Simulation summary

Q: What does DFT-PBEsol give for B1 Ga5 In1 N7 [R3m, no. 160]?
A: The direction-averaged hole mass m_h (harmonic mean) is 0.537 m0.

Task: estimate the HLE17 result for C5H13Cl3N2Cd [P21, no. 4] (remark: doubtful).
Answer: direction-averaged hole mass m_h (harmonic mean) 5.736 m0

Task: estimate the DFT-PBEsol result for Bi1 La2 O4 Te2 Y1 [Amm2, no. 38] (-2% uniaxial strain along [010]).
Answer: direction-averaged hole mass m_h (harmonic mean) 0.577 m0, elastic strain energy 3.499 meV/atom and uniaxial stress (tension positive) -2.702 GPa

Task: estimate the DFT (LDA) result for H6 K1 Mn1 Na1 [P4/nmm, no. 129] (remark: doubtful).
Answer: direction-averaged hole mass m_h (harmonic mean) 2.126 m0